Simulation summary

initially bare Cu(111), then modified (added H: 1.5 per nm²), recoil ejection of CuH from the surface, kick along the outward normal to the group CuH as a whole with ligands that it shared with its neighbours, which has 9 Cu-Cu and 2 H-Cu bonds to the surface and whose Cu lies 0.96 Å below the highest atom, 0.66 nm² cell at 0 K, one trajectory after a recoil of 4.856 eV by r²SCAN molecular dynamics => magnetic moment summed over the atomic spheres of the CuH at 13.99 fs 0.00 μB, magnetic moment summed over the atomic spheres of the CuH at 29.39 fs 0.00 μB, magnetic moment summed over the atomic spheres of the CuH at 44.79 fs 0.00 μB, magnetic moment summed over the atomic spheres of the CuH at 62.39 fs 0.00 μB, magnetic moment summed over the atomic spheres of the CuH at 82.19 fs 0.00 μB, magnetic moment summed over the atomic spheres of the CuH at 110.79 fs 0.00 μB